Calculated properties

compound & symmetry & method & result \\
\hline
Gd3ONS2 & C2/m, #12 & DFT (r2SCAN) & ΔEf -2.61 eV per atom \\
CeYH2Br4 & P-6m2 & r²SCAN+rVV10 & DOS effective mass md* of the conduction band 28 m_e; Nc at 300 K 3.6e+21 cm⁻³; gap to the next-higher conduction band in the same spin channel 0.00 eV; valence band DOS mass 19 m_e; effective density of states at the valence band edge at 300 K 2.1e+21 cm⁻³; valence-band separation Ev1 − Ev2 within the VBM spin channel 0.00 eV \\
Ba2MnIr3O12 & R-3m, #166 & DFT (r2SCAN) & magnitude of CQ(Mn) 5.56 MHz; highest zero-field quadrupole resonance frequency of the Mn nuclei 1.67 MHz \\
Y2ZrAl & Imm2 & DFT (r2SCAN) & ΔEf -0.16 eV per atom \\